DFT results

The (11-20) surface of Ti4C2AsP (P-6m2) (7.8 Å film) was studied in v2-sregTM, where its density of states within about 0.2 eV of the Fermi level equals 0.411 states/eV per atom.

Within PET-OMat-S (machine-learned potential), the point defect Cl_{i}× in Li2AgMnCl6 (P1) (30 atoms per supercell, pure elements as reference) is found to have a defect formation energy of 0.9 eV.

Within LDA, the point defect Cs_{Ba} in BaMgAg2In (I-4m2) (on 1 of 5 sublattice sites) (remark: doubtful: it includes the strain energy of another functional's geometry) is found to have a substitution energy of 1.7 eV.

Ga substituting for Ge (next to 2 Ni and 1 Pt) in Zr2PtNiGe4 (Pm) (1 in 16) was studied in HSE12s, where its density of states within about 0.4 eV of the Fermi level equals 0.314 states/eV per atom.

HfSn2S3Se3 (R3) was studied in r2SCAN+D3(BJ), where its volume equals 25 Å³ per atom.

Within r2SCAN+D4, Cu substituting for Cd (site 4 of 4) in Cd4ZnS4Te (R3m) (1 in 16) (remark: doubtful: the moment doesn't fit the electron count, so bands are partly filled on this k-mesh) is found to have a net spin moment of the cell of 0.556 μB and a largest spin moment on one atom of 0.185 μB.

Ba3Pd2Cu2 (C2/m) was studied in GGA-PBEsol, where its volume equals 27 Å³ per atom.

The (110) face of CsIF (I4/mmm) (9.3 Å thin film) was studied in GGA-PBEsol, where its surface energy equals 0.1 J/m².

Within HSE, the point defect Vac_{O}× (site 3 of 3) in CdZn5O6 (P31m) (36-atom supercell) is found to have a calculated widest gap near the Fermi level of 2.311 eV and a calculated gap between filled and empty levels of 2.311 eV.

Within r²SCAN, the (100) face of Y3CuO (Cmcm) (3.6 Å thin film) is found to have a mean distance to the nearest neighbour of 2.378 Å, a distance between the film's outermost nuclei of 2.521 Å and a shortest distance between two atoms of 2.188 Å.

Within r²SCAN, Cs4LiNi5S8 (P1) (middle dopant–dopant configuration) (remark: doubtful: the moment doesn't fit the electron count, so bands are partly filled on this k-mesh) is found to have a net spin moment of the cell of 1.757 μB and a largest spin moment on one atom of 0.268 μB.

A two-dimensional crystal of Sn3Se3S (P21/m) (2 ML) was studied in rVV10, where its calculated smallest direct gap equals 0.395 eV.

Within HSE, a slab cut parallel to the (010) plane of Pt5In (around 12 angstroms thick, outermost platinum swapped out for nickel) is found to have a density of states within about 0.2 eV of the Fermi level of 0.292 states/eV per atom, a spin polarisation near the Fermi level of 12.04 % and a largest spin moment on one atom of 0.938 μB.

CuIrIn4 (P4/mmm) was studied in HSE, where its calculated band gap equals 0.0 eV.

Within GGA-PBEsol, Si13C (Imm2) is found to have an energy of formation of 0.1 eV per atom.

The (010) face of In2AlSb3 (Cmc21) (9.1 Å thin film) was studied in GGA-PBEsol, where its mean distance to the nearest neighbour equals 2.862 Å, its distance between the film's outermost nuclei equals 8.391 Å and its shortest distance between two atoms equals 2.715 Å.

Within LDA, the (110) face of LaYInGa (P4mm) (10.4 Å thin film) is found to have a work function of 3.5 eV.

Within HSE03, the (11-20) face of CoAl (P3m1) (8.0 Å thin film) is found to have a work function of 4.2 eV.

Within GGA-PBEsol, Rb2NiH4 (I4/mmm) is found to have a volume of 19 Å³ per atom.

The (11-20) face of SrAuAg2 (R3m) (4.7 Å thin film) was studied in LDA, where its density of states within about 0.2 eV of the Fermi level equals 0.357 states/eV per atom.

Within GGA-PBEsol, the (110) face of beta-Co2As2O7 (14.9 Å thin film) is found to have a net moment of 0.5 μB per atom.

Co6Cu (C2/m) was studied in GGA-PBEsol, where its longitudinal speed of sound in a polycrystal equals 6.259 km/s, its transverse speed of sound in a polycrystal equals 3.331 km/s and its elastic Debye temperature equals 505.4 K.

NaAuI3 (C2/m) was studied in GGA-PBEsol (remark: doubtful), where its mean electron mass equals 0.29 electron masses.

Within HSE, AlB3As4 (R3m) is found to have a calculated widest gap near the Fermi level of 0.767 eV and a calculated gap between filled and empty levels of 0.767 eV.